crystal & symmetry & system & method & remark & result \\
\hline
hydrogen-covered (111) surface of silicon & - & reaction SiHCl3(g) + H* → SiHCl2* + HCl(g) (exchange with a surface group; the two bonds swap partners) at a surface Si atom, calculated in a cell of 1.15 square nanometers & rev-vdW-DF2//r2SCAN+rVV10 & not checked against measurements & barrier height ΔE‡ referenced to the adsorbed reactant state 2.03 eV; transition state energy ETS referenced to the non-interacting reactants 1.76 eV; back-reaction barrier from the surface-bound products 1.48 eV; overall barrier height including desorption, max(Ej − Ei) over all states i and later states j 2.03 eV \\
yttrium-doped wurtzite Al0.75Sc0.25N (16.7% of cation sites) & - & (0001) film, εxx = εyy = 0%, single SQS cell (Al28Sc12Y8N48) & r2SCAN+rVV10 & - & mean Bader net atomic charge on aluminum 2.48 e; mean Bader net atomic charge on yttrium 1.97 e; mean Bader net atomic charge on scandium 1.88 e; mean Bader net atomic charge on nitrogen -2.25 e \\
InGaZnO4 in the R3m structure with 25% Ta occupancy of the Zn positions (dopant density 3.1×10²¹ cm⁻³) & - & crystal with separate Ga and Zn layers, neutral dopants in a periodic supercell, undoped r2SCAN lattice parameters, Cs site symmetry, without SOC & TASK on r2SCAN geometries & not checked against measurements; another form is close in energy, and other methods may prefer it; dopant states pin the Fermi level, so the carrier count is an estimate; the valence band edge is ill-defined & doping-induced shift of the lowest level of the split valence band edge (majority spin) -1.254 eV; share of the majority-spin VBM spectral weight carried by the lowest split level 7 %; doping-induced shift of the second-lowest level of the split valence band edge (majority spin) -1.110 eV; spectral weight of the 2nd-lowest sublevel of the split VB edge for majority spin 9 %; shift on doping of the third-lowest level into which the valence band edge splits (majority spin) -0.529 eV; spectral weight of the third-lowest level into which the valence band edge splits (majority spin) 33 % \\
Si–O bond scission via acidic hydrolysis with H3O⁺(aq) in the SiF3–OB(OH)2 cluster model of borosilicate glass & - & extra explicit waters: 3, etchant: 1 M, mechanism: associative & PBE0-D3(BJ)/SMD//B3LYP-D4 & this method missed its lab check; in ωB97M-V/SMD it lies below a neighboring minimum, so is no barrier from that side; probably too high, as the hydronium must stay beside the bond & ΔG(separated reactants → H-transfer TS3) at 25 °C 55.8 kJ/mol \\
180° domain wall parallel to (21-30) in Al0.500Sc0.500N (wurtzite, P6_3mc) & - & IDB* structure, kink-kink separation 2.5 cells, kink-mediated wall motion using the existing kinks, one random occupation of 216 sites & PBEsol on r2SCAN+rVV10 geometries & not checked against measurements & γDW 147 mJ/m² \\
oxidation of the Si–Ge bond in SiGe (modeled by the cluster Si(GeH3)(OH)2-GeH3) by H2O2 combined with NH3 in aqueous solution & - & multi-step oxidation pathway, 3 extra explicit waters, 1 mol L⁻¹ pre-associated etchant & PBE0-D3(BJ)/SMD//B3LYP-D4 & this method missed its lab check; the change with temperature is unreliable; ωB97M-V's barriers for Ge and SiGe are far above those from measured etch rates & log10 of the per-bond transition state theory rate in s⁻¹ at 80 °C with 1 M preformed etchant complex 5.2 \\
bare RuAl(110) & - & surface Ru atom (bonded to 6 Al and 4 Ru, and to Cl of the adsorbate; 0.1 Å above the adsorbate-free surface's top heavy atom; one of 2 alike) beside reacted AlMe2Cl (split into C2H6Al (on Ru) and Cl (on Al and Ru)), coverage 1.00 per nm² & RPBE ΔSCF on r2SCAN+rVV10 geometries & its lab check passed, but had no case like this; other products may be lower & EB(Ru 3d5/2) − EB(substrate Ru 3d5/2) -0.05 eV \\
bare TiN(100) & - & bis(ethylcyclopentadienyl)ruthenium adsorbed on a full inhibitor layer of benzenethiol (bound by PhSH → C6H5S* + ½ H2; 2.8 per nm²), less one molecule per cell,, 1.78 nm² cell & optB88-vdW//r2SCAN+rVV10 & not checked against measurements; its electronic state is in doubt & ΔE_ads for the molecularly adsorbed state (negative = stable) -1.08 eV \\
gas-phase silyl group transfer between SnCl4 and SiH4 producing Sn(SiH3)Cl3 and HCl & - & - & transition-state theory with Eckart tunneling on ωB97M-V//ωB97X-D3(BJ) & not checked against measurements & log₁₀ reaction probability per collision (100 °C, high-pressure limit) -31.7; log₁₀ reaction probability per collision (200 °C, high-pressure limit) -25.7; log₁₀ reaction probability per collision (300 °C, high-pressure limit) -21.7; log₁₀ reaction probability per collision (400 °C, high-pressure limit) -18.9 \\
zinc-blende GaP & F-43m, No. 216 & Ge-on-P substitution, most stable configuration of each charge state & r²SCAN & not checked against measurements & defect relaxation volume in charge state -1 at EF = E_VBM 5.5 Å^3; relaxation volume for q = -1, EF at the CBM 8.6 Å^3; change in formation energy per unit tensile biaxial strain in the (001) plane for charge state -1 with the Fermi level at the valence band maximum -35 meV/%; dE^f/dε under [110] uniaxial tension, charge state -1, EF = EV -17 meV/% \\
decomposition of surface-bound CF2O to surface-bound CFO and fluorine adatom on Ir(211) & - & - & rev-vdW-DF2 & - & C-F bond length in the transition state (breaking bond) 1.70 Å; ν_imag of the transition state (magnitude, slab frozen) 208 cm-1; net charge on the adsorbate at the saddle point (Bader partitioning) -0.68 e; ΔZPE‡ (forward) -0.02 eV \\
clean (110) facet of W & - & reaction MoOCl4 → MoOCl3* + Cl*, surface cell area 1.13 nm², p = 10 Pa & transition-state theory on optB88-vdW//r2SCAN+rVV10 & r2SCAN+rVV10 missed its lab check on sticking probabilities; an upper limit; no saddle was found & lg(r_net / s⁻¹) per site, competing pathways excluded, T = 150 °C 4.2; lg(r_net / s⁻¹) per site, competing pathways excluded, T = 250 °C 4.2; lg(r_net / s⁻¹) per site, competing pathways excluded, T = 350 °C 4.1; lg(r_net / s⁻¹) per site, competing pathways excluded, T = 450 °C 4.1 \\